Computed values

Q: What does DFT-r2SCAN give for interstitial H in amorphous Ga-Sn-Zn oxide (Ga:Sn:Zn = 1:2:4) (mean over sites) (remark: a learned potential made the glass; not checked against measurements; the RPA puts such levels lower in energy)?
A: The (1+/1−) transition level below the conduction band is -0.58 eV, the energy of the conduction band minimum relative to the (+1/-1) transition level, after any downhill hop at each charge is -0.58 eV and the level depth E_C − ε(+1/-1) with charge -1 limited to the hydride form is -1.06 eV.

Q: What does DD-PBE0 give for O interstitial defect in amorphous InGaZnO₄, cooling rate = 270 K/ps (at a site where it rests at charge 0 as a peroxide ion, with O bonded to Zn at 2.01 Å, Zn at 2.05 Å, In at 2.34 Å, and O bonded to Zn at 2.06 Å, Ga at 2.14 Å) (remark: a learned potential made the glass; not checked against measurements, and a related check on crystals missed; one site in one model; includes a lasting rearrangement of the glass)?
A: The (0/2−) transition level below the conduction band is 1.44 eV and the (0/2−) transition level above the valence band is 1.94 eV.

Q: What does DFT-HSE06 give for a-In-Nb-O (In:Nb = 5:1) containing an H_i defect (avg. over sites) (remark: a learned potential made the glass; not checked against measurements; the RPA puts such levels lower in energy; single trapped electrons weren't searched, and may be lower in hybrids; some of its traps are shallow in r2SCAN, and may ionise in a larger cell)?
A: The (1+/1−) transition level below the conduction band is -0.49 eV and the energy of the conduction band minimum relative to the (+1/-1) transition level, after any downhill hop at each charge is -0.45 eV.

Task: estimate the DD-PBE0 result for a-In-Ga-Zn-O (In:Ga:Zn = 3:2:1) containing an O_i defect (at a site where it sits at charge 0 as a peroxide ion, one O bonded to In at 2.28, 2.43 and 2.49 Å, the other O to In at 2.14, 2.20 and 2.43 Å) (remark: a learned potential made the glass; not checked against measurements, and a related check on crystals missed; one site in one model).
Answer: (0/2−) transition level below the conduction band 1.72 eV and (0/2−) transition level above the valence band 1.52 eV

Task: estimate the DD-PBE0 result for a-In-Ge-O (In:Ge = 5:1) containing an H_i defect (avg. over sites) (remark: a learned potential made the glass; not checked against measurements; some of its traps are shallow in r2SCAN, and may ionise in a larger cell).
Answer: (1+/1−) transition level below the conduction band -0.62 eV and energy of the conduction band minimum relative to the (+1/-1) transition level, after any downhill hop at each charge -0.63 eV

Q: What does DFT-HSE06 give for N on O's site in amorphous Ga-Zn oxide (Ga:Zn = 5:1) (at an O site originally bonded to Ga at 1.81 Å, Ga at 1.92 Å, Zn at 2.02 Å) (remark: a learned potential made the glass; not checked against measurements, and a related check on crystals missed; the RPA puts such levels lower in energy; one site in one model)?
A: The (1+/1−) transition level below the conduction band is 1.52 eV.

Q: What does HISS give for a-Ga₂O₃:O_i (site hosting a peroxide (O–O) dimer at q = 0, O neighbours Ga at 1.93 and 1.95 Å, partner O neighbours Ga at 1.93 Å) (remark: a learned potential made the glass; not checked against measurements, and a related check on crystals missed; a single hole may be bound too weakly; one site in one model; includes a lasting rearrangement of the glass)?
A: The (0/1−) acceptor level below the conduction band is 1.69 eV, the (1−/2−) double acceptor level below the conduction band is 2.42 eV and the (1−/2−) double acceptor level above the valence band is 2.30 eV.

Task: estimate the DFT-HSE06 result for interstitial H in amorphous In-Sn oxide (In:Sn = 1:1) (mean over sites) (remark: a learned potential made the glass; not checked against measurements; the RPA puts such levels lower in energy; some of its traps are shallow in r2SCAN, and may ionise in a larger cell).
Answer: (1+/1−) transition level below the conduction band -0.94 eV and energy of the conduction band minimum relative to the (+1/-1) transition level, after any downhill hop at each charge -0.97 eV

Task: estimate the DFT-HSE06 result for an interstitial boron atom (Bᵢ) in LiNbO3-type LiTaO₃ (remark: a lower state may be missing; the host's gap is unsure; this method missed its lab check).
Answer: (1+/1−) transition level below the conduction band 0.34 eV

Task: estimate the DFT-r2SCAN result for F on O's site in amorphous In-Ga-Zn oxide (In:Ga:Zn = 3:1:1) (at an O site originally bonded to In at 2.06 Å, In at 2.06 Å, In at 2.17 Å) (remark: a learned potential made the glass; not checked against measurements; one site in one model; one of its charges may have a lower form; in a larger cell the conduction band may take its electrons; it settled at another place or with other bonds; includes a lasting rearrangement of the glass).
Answer: (1+/1−) transition level below the conduction band -0.74 eV

Q: What does DD-RSH-CAM give for K on Si's site in GeSi3 (P-4m2) (an ordered alloy, on the 2g site with 2 Si + 2 Ge neighbours at a mean 2.38 Å) (remark: a charge may not be stable; this method missed its lab check)?
A: The (0/2−) transition level below the conduction band is 0.01 eV.

Q: What does HISS give for interstitial H in amorphous In-Sn oxide (In:Sn = 5:1) (155-atom sample no. 2) (remark: a learned potential made the glass; not checked against measurements)?
A: The depth of the (+1/-1) level below the conduction band edge with each charge state at its most stable site and only the hydride counted at -1 is -0.91 eV and the E_C − ε(+1/-1) with each charge state at its lowest-energy site is -0.63 eV.

Task: estimate the HSE06 (relaxed in HSE06) result for chlorine incorporated in place of oxygen in an amorphous oxide of In, Ga and Zn in the atomic ratio 4:2:3 (3-fold O site, pre-defect bonds to In of 2.05/2.10/2.11 Å) (remark: a learned potential made the glass; not checked against measurements; one site in one model; one of its charges may have a lower form; includes a lasting rearrangement of the glass).
Answer: (1+/1−) transition level below the conduction band -0.91 eV

Task: estimate the HSE06 (relaxed in HSE06) result for interstitial O in amorphous In-Ga-Zn oxide (In:Ga:Zn = 2:1:2) (mean over sites) (remark: a learned potential made the glass; not checked against measurements, and a related check on crystals missed).
Answer: (0/1−) acceptor level below the conduction band 0.37 eV

Q: What does HISS give for V_O in a-In-W-O (In:W = 14:1) (avg. over sites) (remark: a learned potential made the glass; not checked against measurements; single trapped electrons weren't searched, and may be lower in hybrids; some of its traps are shallow in r2SCAN, and may ionise in a larger cell; leaves out sites that trap nothing; at some sites another trap is over 1 eV lower)?
A: The (2+/0) transition level below the conduction band is -0.32 eV, the energy of the conduction band minimum relative to the (+2/0) transition level, after any downhill hop at each charge is -0.45 eV and the ε(+2/0) referenced downward from E_CBM, both charge states constrained to one site is 0.08 eV.

Task: estimate the DD-PBE0 result for F on O's site in amorphous In-Zn oxide (In:Zn = 2:1) (at an O site originally bonded to Zn at 1.89 Å, Zn at 1.98 Å, In at 2.15 Å, In at 2.18 Å) (remark: a learned potential made the glass; not checked against measurements; one site in one model; one of its charges may have a lower form; includes a lasting rearrangement of the glass).
Answer: (1+/1−) transition level below the conduction band -1.08 eV